DFT results

According to HSE06, a random solid solution of Ga$_{0.633}$B$_{0.367}$N [P6$_3$mc] (remark: The cell didn't keep the structure that is given, since its atoms lie 0.28 Å (rms) from their sites, so its values are those of a distorted form) has a computed band-gap energy (incl. SOC) of 3.94 eV.

According to r2SCAN+rVV10 with HSE06 band edges, S vacancy in WMo3Se2S6 [P-6m2] (site 2g at 0 0 0.31, in the growth that favours it most) has a formation energy (E$_F$ = E$_g$/2) of 1.80 eV.

According to r2SCAN, B-Ta$_2$O$_5$(100) surface (O termination above Ta) has a surface energy γ of 1.02 J m-2.

According to r2SCAN+U+rVV10, the (001) surface of Cs2MnBr4 [Pnma] (ending in Cs over 2 Br) has a vertical relaxation of surface cesium (negative towards the centre of the slab) of 0.01 Å.

According to r2SCAN, BaZnO$_2$(0001) surface [P3$_1$21] (half a layer of Ba termination above O) has an average surface energy of the two slab faces of 1.03 J m-2, an energy of occupied surface states above the valence band maximum of 0.78 eV and an average tensile surface stress (τ$_{11}$ + τ$_{22}$)/2 of 0.4 N/m.

According to r2SCAN, Ir(10$\bar{1}$1) surface [P6$_3$/mmc] (Ir termination above Ir and Ir) has an average surface energy of the two slab faces of 2.74 J m-2 and an average tensile surface stress (τ$_{11}$ + τ$_{22}$)/2 of 4.0 N/m.

At the r2SCAN level, the neutral Te vacancy (V$_{\mathrm{Te}}$) in FeCr$_2$Te$_4$ [C2/m] (Wyckoff 4i, x = 0.13, y = 0, z = 0.46, tellurium-rich growth) shows an unrelaxed defect formation energy of 2.15 eV and a total magnetic moment change ΔM of 1 μ_B.

At the r2SCAN with HSE06 band edges level, a native As interstitial (As$_{\mathrm{i}}$) in Ga$_4$As$_3$P [P$\bar{4}$3m] (at the chemical potential limit most favorable to the defect) shows a formation energy (E$_F$ = E$_g$/2) of 3.76 eV.

According to r2SCAN, LuAlO$_3$ perovskite(001) surface (2 O termination above O) has a computed band gap energy at the crystal face of 4.07 eV.

At the HSE06 level, a random solid solution of AlN$_{0.933}$Sb$_{0.067}$ [P6$_3$mc] shows a computed band-gap energy (incl. SOC) of 2.04 eV.

At the r2SCAN level, the (001) surface of Sc2Cr3Si4 [P41212] (ending in half a plane of Sc over Si) shows a work function Φ of 4.41 eV.

At the r2SCAN+rVV10 with HSE06 band edges level, substitutional In on the Cd site (In$_{\mathrm{Cd}}$) in CdBeTe$_2$ [I$\bar{4}$2d] (at the chemical potential limit most favorable to the defect) shows a formation energy at the VBM for charge state +1 of -0.70 eV, a formation energy at the VBM for charge state 0 of 1.08 eV, a formation energy at the VBM for charge state -1 of 3.05 eV, a formation energy at the VBM for charge state -2 of 6.03 eV and a formation energy at the VBM for charge state -3 of 8.83 eV.

According to HSE06, orthorhombic BiF$_3$(011) surface (F termination above Bi, from the bulk band edges) has an E$_{vac}$ − E$_{VBM}$ of 8.20 eV.

At the r2SCAN level, the AuCrS2(01-15) surface [R-3m] (terminated by half a layer of Au over S) shows a μ$_{loc}$ (topmost Cr atoms) of 2.71 μ_B.

According to r2SCAN, Ba$_2$FeNi$_2$N$_2$(110) surface [Cmce] (half a layer of Fe termination above N) has a work function Φ of 2.29 eV.

According to r2SCAN with HSE06 band edges, S on O's site in Li2O [Fm-3m] has a donor level (0/+1) above E$_v$ of 1.12 eV and a donor level (0/+1) below E$_c$ of 5.53 eV.